Computed values

Task: estimate the r²SCAN molecular dynamics result for one impact of a neutral 50 eV Ar atom on fluorinated monoclinic HfO2(-111), with 18.3 F per nm², after 4.6 exchanges per nm² of O for 2 F (incident along the normal, on a line that passes 0.85 Å from F 2.1 Å below the top and 1.61 Å from Hf 2.9 Å below the top, slab at 0 K, depths below the host's highest atom, negative above it) (remark: one trajectory, not a mean).
Answer: kinetic energy of the projectile (at 25.7 fs) 32.25 eV, kinetic energy of the projectile (at 26.7 fs) 29.68 eV, kinetic energy of the projectile (at 48.5 fs) 11.05 eV, kinetic energy of the projectile (at 89 fs) 1.54 eV, kinetic energy of the projectile (at 202.4 fs) 1.21 eV and kinetic energy of the projectile (at 274.3 fs) 1.98 eV